Simulation summary

| formula | space group | system | theory | remark | result |
|---|---|---|---|---|---|
| (0001)-oriented α-quartz SiO2 with 2 F in place of each of 4.9 O atoms per nm² of its originally bare, siloxane-bridged surface | - | reaction O(surface) + 2 HF(g) → 2 F(surface) + H2O(g), surface unit cell of 1.44 nm² | RPBE//r²SCAN+rVV10 | not checked against measurements; a rebuilt layer, which a real surface needn't reach | mean reaction energy (from zero up to this coverage) -1.46 eV; mean reaction energy (from 3.5 per nm² up to this coverage) -1.35 eV |
| gaseous Ir(PH3)⁺ | - | triplet, cation of: (phosphine)iridium | ωB97X-D3(BJ) | - | Ir-P distance 2.209 Å |
| In-Ga-Zn oxide (amorphous, 3:1:2 metal atomic ratio) | - | 17 non-hydroxyl O atoms (those within 4 Å of the defect) at an O vacancy holding two H (charge +2; as one H on metal and a hydroxyl; the missing O was bonded to 4 In; nearest metals In at 2.0 Å, In at 2.2 Å, In at 2.3 Å, In at 2.5 Å and Ga at 3.5 Å) | r²SCAN | not checked against measurements; a learned potential made the glass; includes a lasting rearrangement of the glass; without the cell's charged background, about 0.2 eV higher per unit of positive charge | mean initial-state O 1s binding-energy shift (relative to the same atoms without the defect) 0.14 eV |
| clean W(110) | - | surface W atom (bonded to 10 W, and to In of the adsorbate; level with the adsorbate-free surface's top heavy atom; one of 4 alike) beside reacted InMe3 (split into CH3In (on W) and 2 × CH3 (on W)), at a coverage of 0.88/nm² | r²SCAN on r²SCAN+rVV10 geometries | other products may be lower | Bader charge of W (ground state) -0.09 e; Bader charge of W (with the core hole, counting its charge) -0.70 e; range of the initial-state W 4f7/2 shifts over the like atoms (highest less lowest) 0.24 eV |
| InGaZnO4 (amorphous) | - | Zn atom (bonded to 4 O; to 5 O without the defect; 3.50 Å from the defect) at an O vacancy (charge 0; the missing O was bonded to 1 In, 1 Ga and 2 Zn; nearest metals Ga at 1.5 Å, Zn at 1.7 Å, In at 2.3 Å, Zn at 2.6 Å and Zn at 3.3 Å) | r²SCAN | not checked against measurements; a learned potential made the glass; with the core hole its sign may differ | initial-state Zn 1s binding-energy shift (relative to its element's mean in the defect-free film) 0.27 eV; initial-state Zn 1s binding-energy shift (relative to the same atom without the defect) 0.01 eV |
| In-Ga-Zn oxide (amorphous, 5:1:3 metal atomic ratio) | - | O atom (bonded to 3 In and 1 Zn; 2.86 Å from the defect) at an O vacancy (charge +2; the missing O was bonded to 3 In and 1 Zn; nearest metals Zn at 2.1 Å, In at 2.5 Å, In at 2.8 Å, In at 2.9 Å and Zn at 3.2 Å) | LAK on r²SCAN geometries | such values missed their lab check; a learned potential made the glass; includes a lasting rearrangement of the glass | quadrupole coupling C_Q of ¹⁷O 1.11 MHz |
| surface reaction Rh(CH2CHCH2)3_ads → Rh(CH2CHCH2)2_ads + CH2CHCH2_ads over Rh(111) | - | - | rev-vdW-DF2 | it probably has a faster way to split; the saddle is mainly another motion than the bond's breaking | Rh-C distance in the transition state (breaking bond) 2.65 Å; magnitude of the transition state's imaginary frequency (rigid slab) 113 cm-1; net Bader charge on the adsorbate in the transition state 0.17 e; zero-point correction to the forward barrier -0.07 eV |
| wurtzite GaN | P63mc | Sb on Ga's site, net spin 1 μB at charge +1 and 0 μB at charge 0 | r²SCAN | such values missed their lab check | relaxation energy (charge +1, from the geometry of charge 0) 1.28 eV |